Calculated properties

W18O49 (P2/m) was studied in HSE06+D3, where its W spin magnetic moment m_s equals 0.08 μB.
monoclinic tungsten(IV) oxide was studied in r2SCAN+D4, where its W spin magnetic moment m_s equals 0.00 μB.
Within DFT-PBE, Magnéli phase W10O29 is found to have a W spin magnetic moment m_s of 0.00 μB.